According to DFT-PBEsol, HfNb2N3 (space group P-3m1) has an average volume per atom of 10.8 Å³ per atom.